Calculated properties

substrate-free HfO2 film with a thickness of 6 cation layers, cut parallel to the (001) plane of the polar Pca21 crystal, polar c axis, 1 HF adsorbed on each surface per 26 Å² cell, surfaces labeled by the as-cut polarization / HSE06 on r2SCAN+rVV10 geometries (remark: not checked against measurements; the film left that phase as it relaxed, and what it became depends on the search) / surface excess energy per unit area relative to the parent crystal and gaseous HF at 0 K, averaged over both sides: 0.003 J m⁻² / total energy referenced to the bulk monoclinic (P21/c) crystal and isolated HF molecules at T = 0 K: 73.3 meV per cation